DFT results

| Compound | System | Theory | Remark | Net spin moment [μB] |
|---|---|---|---|---|
| one N atom on free-standing monolayer 1H-MoS2 with O in place of one S of the upper face | at its deepest site | rev-vdW-DF2 on r2SCAN+rVV10 geometries | bonds of the sheet break open | 1 |